Crystal	Symmetry	Functional	Result
N2Se2SCl	Pbca	HSE06+D3	calculated least direct gap 2.07 eV; density 3.44 g/cm³; energy above competing phases 452 meV/atom
tetragonal Zr$_{2}$TiN$_{4}$	I$\bar{4}$2d, #122	DFT-r2SCAN	net moment 0.0 μB per atom
tetragonal Y$_{2}$HfSi	I4/mmm, #139	DFT-r2SCAN	largest atomic moment 0.18 μB; magnetisation 0.00 T; size of the spin polarisation at Fermi level 0.00 %; lead of parallel spins over the best other order -8 meV per magnetic atom
cubic VMnCoGa	F$\bar{4}$3m, #216	DFT-r2SCAN	shear modulus 88 GPa; Young's modulus 199 GPa